{"compound": "a-HfO2 (6.7 OH/nm²)", "system": "N atom (bonded to 2 C and Ta; one of 4 alike) of intact adsorbed Ta(NMe2)5, coverage 0.84 per nm²", "method": "PBEsol ΔSCF on r2SCAN+rVV10 geometries", "remark": "not checked against measurements; one small patch, and a learned potential made the glass; a bond of the surface opens", "core-level N 1s binding-energy shift (relative to N bonded to 2 C and Ta in gaseous Ta(NMe2)5, a mean over 5 such atoms) [eV]": -0.55}
{"compound": "a free-standing (011) film of 8 cation layers cut from polar orthorhombic (Pca21) ZrO2", "system": "polar axis c, with 1 × (O replaced by NH) on each face per 38 Å² cell", "method": "r2SCAN+rVV10", "remark": "the same calculation in HSE06 missed its lab check; it may have no barrier to the lower form; sensitive to the arrangement of H; only metastable; the k-mesh can miss a band edge", "ionisation energy (from the bulk band edge, polarization's positive face) [eV]": 5.59, "ionisation energy (from the bulk band edge, polarization's negative face) [eV]": 6.65}
{"compound": "interstitially incorporated O2 molecule in amorphous indium-gallium oxide (In:Ga molar ratio of 1:2)", "system": "mean over sites beside voids", "method": "DD-PBE0 + transition-state theory with r2SCAN prefactors", "remark": "a learned potential made the glass; not checked against measurements; it may sooner change its charge at most sites; a lower hop is often missed; one hop doesn't show how mobile it is", "log10 of the lowest-barrier hop's rate per second (charge 0, O2 moves to another place, at 100 °C)": -9.5, "log10 of the lowest-barrier hop's rate per second (charge 0, O2 moves to another place, at 250 °C)": -3.2, "log10 of the lowest-barrier hop's rate per second (charge 0, O2 moves to another place, at 400 °C)": 0.2}
{"compound": "MoN", "space_group": "Pnma", "system": "bromine trapped by the nitrogen vacancy, Br next to 6 Mo and 8 N, including the vacancy's formation, Br taken from Br2 gas, removed N referred to the pure element", "method": "PBEsol on rescaled r2SCAN geometries", "remark": "not checked against measurements; the defect's cell may have distorted, which slightly raises its energy", "solution energy (without zero-point energy) [eV]": 6.22, "solution energy (with zero-point energy from r2SCAN) [eV]": 6.27}
{"compound": "reaction Hf(N(CH3)2)Cp(NH)* → Hf(N(CH3)2)(Cp)* + NH* on Hf/N-terminated HfN(100)", "method": "optB88-vdW//rev-vdW-DF2", "remark": "this method puts whole depositions too far uphill", "reaction energy (each species adsorbed separately) [eV]": 1.61}
{"compound": "GaAs", "system": "C-vacancy pair (C_As–V_As), net spin 1 μB at charge +1 and 0 μB at charge 0", "method": "HISS", "remark": "one charge is never the lowest (negative U); one vibration describes it poorly; such values missed their lab check", "effective phonon energy (charge +1, along the +1/0 configuration coordinate) [meV]": 10, "Huang Rhys factor (charge 0, from the geometry of charge +1)": 55, "effective phonon energy (charge 0, along the +1/0 configuration coordinate) [meV]": 12, "emission width at 0 K (electron capture at charge +1) [eV]": 0.13}
{"compound": "the gas-phase protolysis GeCl4 + HN(CH3)2 → GeCl3N(CH3)2 + HCl", "method": "ωB97M-V//ωB97X-D3(BJ)", "remark": "this method missed its lab check on activation energies; the saddle lies below the separated products", "activation enthalpy at 298 K (from separated reactants, singlet path) [kJ/mol]": 22.6}
{"compound": "gas-phase abstraction Cu(P(CH3)3)(acac) + Cl → Cu(CH3C(O)CHC(CH2)O)(P(CH3)3) + HCl", "system": "acac: acetylacetonate", "method": "r2SCAN-D4//ωB97X-D3(BJ)", "remark": "the same calculation in ωB97M-V missed its lab check on activation energies; the saddle lies below the separated products", "activation enthalpy at 298 K (from separated reactants, doublet path) [kJ/mol]": -70.2}